[PET-OMAD-S (machine-learned potential)] BaCd2Sb2 (space group P-3m1, trigonal): E_f = -0.53 eV per atom
[PBE] BaSrZr2O6 (space group R3m, rhombohedral): E_f = -3.30 eV per atom
[PBEsol] TiMoRu2 (space group P4/mmm, tetragonal): E_f = -0.27 eV per atom
[rSCAN] TlLi3Se2 (space group Cmme, orthorhombic) (remark: doubtful: it includes the strain energy of another functional's geometry): E_f = -0.85 eV per atom
[PBE+D3(BJ)] Tl2Ga2SSe3 (space group P3m1): E_f = -0.33 eV per atom
[PET-OMat-S (machine-learned potential)] TiMoN2 (space group P-3m1): E_f = -1.01 eV per atom
[PBE+D3] PbSi4C5 (space group R3m, rhombohedral): E_f = 0.27 eV per atom
[LDA] PdAuSn4Sb4 (space group C222) (remark: doubtful: it includes the strain energy of another functional's geometry): E_f = -0.10 eV per atom
[LAK] Al5AsSb4 (space group P4/mmm, tetragonal) (remark: doubtful: it includes the strain energy of another functional's geometry): E_f = 0.46 eV per atom
[LDA] In4S3Te3 (space group C2/m, monoclinic): E_f = -0.41 eV per atom
[PBE] TiMoSi4 (space group Cmme, orthorhombic): E_f = -0.44 eV per atom
[PBEsol] Bi2RuTiO6 (space group R-3, rhombohedral): E_f = -1.65 eV per atom
[r²SCAN] CdFe2O4 (space group I41/amd): E_f = -1.53 eV per atom; vs observed: CdFe2O4 (Fd-3m): formation enthalpy = -1065 kJ/mol (298 K)
[PET-OMat-S (machine-learned potential)] AgPt3B (space group P6/mmm, hexagonal): E_f = -0.22 eV per atom
[MACE-MPA-0 (machine-learned potential)] Mg2CdZnSe4 (space group R-3m, rhombohedral): E_f = -0.82 eV per atom
[rVV10] Re2SSe2Te (space group P3m1, trigonal): E_f = -0.02 eV per atom
[PBEsol] Au3Pd2Cu2Al2 (space group P3m1): E_f = -0.37 eV per atom
[PET-MAD-S 1.6 (machine-learned potential)] LaPt2GePb (space group Pmm2, orthorhombic): E_f = -0.79 eV per atom
[r²SCAN] Pb3CdSeTe3 (space group Pmmm): E_f = -0.51 eV per atom
[PET-OMat-S (machine-learned potential)] HfNbC2 (space group P4/mmm, tetragonal): E_f = -0.78 eV per atom
[PBE] TaCdSe2 (space group P-6m2, hexagonal): E_f = -0.58 eV per atom
[PBE] GaAlSb2 (space group F-43m, cubic): E_f = -0.18 eV per atom
[PBE] Fe3PtSeTe3 (space group P3m1) (remark: doubtful: it includes the strain energy of another functional's geometry): E_f = 0.04 eV per atom
[PBEsol] ZrNb2PdSi4 (space group Pm, monoclinic): E_f = -0.59 eV per atom
[PBEsol] B32 LiIn: E_f = -0.31 eV per atom
[r²SCAN] ilmenite-type ZnSiO3 (space group R-3) (remark: doubtful: it includes the strain energy of another functional's geometry): E_f = -2.40 eV per atom; vs observed: ZnSiO3 (phase not stated): formation enthalpy = -1260 kJ/mol (298 K)
[PBE] Ba2HfNbO6 (space group P4/mmm): E_f = -3.21 eV per atom
[PBEsol] NiPt6Si (space group P4/mmm): E_f = -0.20 eV per atom
[PBE] Li2VAlO4 (space group P2/m, monoclinic): E_f = -2.47 eV per atom
[PBE] NiMn3Te4 (space group C2/m, monoclinic): E_f = -0.13 eV per atom
[PBEsol] SrTi2HfO6 (space group P4/mmm, tetragonal): E_f = -2.81 eV per atom
[PBEsol] BaAg2O2 (space group I41/amd, tetragonal): E_f = -1.16 eV per atom